formula & space group & case & functional & remark & result \\
\hline
tetragonal NiFe$_{2}$Mn & #123 & +1.6% biaxial strain in the (001) plane & DFT-PBEsol & doubtful & density of states N(E) averaged over approximately E$_{F}$ ± 0.2 eV 1.037 states/eV per atom; Fermi-surface average of v$_{F}$ 3.082 10⁵ m/s; DOS spin polarization near E$_{F}$ 11.67 %; maximum atom-resolved spin moment 1.931 μB; E$_{strained}$ − E$_{unstrained}$ 4.456 meV/atom; half-trace of the in-plane stress tensor (compression negative) 4.107 GPa \\
tetragonal PbAgSBr & #129 & - & mBEEF & - & density of states N(E) averaged over approximately E$_{F}$ ± 0.2 eV 0.137 states/eV per atom \\
Ta2Nb3 & I4/mmm & on the lattice of Ta2Mo3 & DFT-r2SCAN & - & density of states N(E) averaged over approximately E$_{F}$ ± 0.2 eV 1.276 states/eV per atom; VRH shear modulus G 55.43 GPa; E$_{Hill}$ 155.1 GPa; elastic modulus C$_{11}$ 354.7 GPa; elastic modulus C$_{12}$ 203.9 GPa; elastic modulus C$_{13}$ 207.6 GPa \\
tetragonal Bi$_{5}$InBa$_{2}$ & #107 & - & rev-vdW-DF2 & - & density of states N(E) averaged over approximately E$_{F}$ ± 0.2 eV 0.563 states/eV per atom \\
L12 AgPt$_{3}$ & #221 & - & HSEsol & doubtful & density of states N(E) averaged over approximately E$_{F}$ ± 0.2 eV 0.557 states/eV per atom \\
tetragonal AlCo$_{4}$Mn$_{2}$Ge & #123 & +1.5% uniaxial strain along [001] & DFT-PBEsol & - & density of states N(E) averaged over approximately E$_{F}$ ± 0.2 eV 0.409 states/eV per atom; DOS spin polarization near E$_{F}$ 93.85 %; maximum atom-resolved spin moment 2.725 μB; E$_{strained}$ − E$_{unstrained}$ 1.340 meV/atom; longitudinal stress in uniaxial tension (+) or compression (−) 2.520 GPa \\
Pd4Zn3Ag2 & Immm & - & DFT-PBEsol & - & density of states N(E) averaged over approximately E$_{F}$ ± 0.2 eV 0.286 states/eV per atom \\
tetragonal AlW$_{3}$ & #123 & - & MS2 & - & density of states N(E) averaged over approximately E$_{F}$ ± 0.2 eV 0.758 states/eV per atom \\